First-principles data

crystal & system & functional & remark & result \\
\hline
S_Mo defect 4.6 Å beneath the Si-terminated hexagonal MoSi$_{2}$(10$\bar{1}$1) surface & S relaxes off the site & RPBE on rescaled rev-vdW-DF2 geometries & the same calculation in rev-vdW-DF2 missed its lab check on pure metals & S_Mo defect formation energy with chemical potentials from gas-phase H$_{2}$S minus H$_{2}$ for S and the elemental solid for Mo 4.39 eV \\
Al/Ru-terminated RuAl(110) with one Ru atom 4.2 Å below the surface replaced by Hf & - & rev-vdW-DF2 & this method missed its lab check on pure metals & ΔE$_{sub}$ (Hf from Hf(s), Ru to Ru(s)) 0.21 eV \\
Sc_Ti in TiSi$_{2}$(131) (C54 phase, Si/Ti termination, site depth 2.8 Å) & axes a < b < c & BEEF-vdW on rescaled rev-vdW-DF2 geometries & the same calculation in rev-vdW-DF2 missed its lab check on pure metals & ΔE$_{sub}$ (Sc from Sc(s), Ti to Ti(s)) 0.75 eV; impurity segregation energy, E(this site) − E(same site type 4.6 Å deep) 0.00 eV \\
Ir substituting for one Ni atom at a depth of 4.3 Å in Al-terminated NiAl(100) & - & RPBE on rescaled rev-vdW-DF2 geometries & the same calculation in rev-vdW-DF2 missed its lab check on pure metals; the clean slab may be magnetic & energy to replace one nickel atom with iridium, using solid iridium and ferromagnetic solid nickel as reservoirs -0.48 eV \\
Ta in place of one Ti atom 4.2 Å below the TiN(100) surface & - & rev-vdW-DF2 & this method missed its lab check on pure metals; run without spin, though it may be magnetic & ΔE$_{sub}$ (Ta from Ta(s), Ti to Ti(s)) 1.58 eV \\
Ir substituting for one Mo atom 2.3 Å beneath the stepped Mo(321) surface & - & rev-vdW-DF2 & this method missed its lab check on pure metals & ΔE$_{sub}$ (Ir from Ir(s), Mo to Mo(s)) 0.62 eV; impurity segregation energy, E(this site) − E(same site type 4.0 Å deep) 0.38 eV \\
Pd in place of one Ni atom 0.1 Å below the Ni/Si-terminated NiSi(010) surface & axes b < a < c & rev-vdW-DF2 & this method missed its lab check on pure metals & energy to replace one nickel atom with palladium, using solid palladium and ferromagnetic solid nickel as reservoirs -0.34 eV; impurity segregation energy, E(this site) − E(same site type 5.0 Å deep) -0.56 eV \\
one Sn-for-Si substitution 5.3 Å deep in ZrSi$_{2}$(021) with Si termination & axes c < a < b & BEEF-vdW on rescaled rev-vdW-DF2 geometries & the same calculation in rev-vdW-DF2 missed its lab check on pure metals; not fully relaxed & E$_{f}$(Sn_Si) with μ_Sn from solid α-Sn and μ_Si from solid Si 0.78 eV \\